* tetragonal LaYBi2 in P4/mmm: DFT-PBEsol formation energy from the elements -1.0 eV/atom
* hexagonal TiPdAl in P6_3/mmc: DFT (LDA) formation energy from the elements -0.7 eV/atom
* Cu2SnBi in P-3m1, P-3m1 order with 25% unlike pairs: DFT-PBEsol formation energy from the elements 0.0 eV/atom
* tetragonal K4Zn4As2BiSb in I4mm: DFT-PBEsol formation energy from the elements -0.3 eV/atom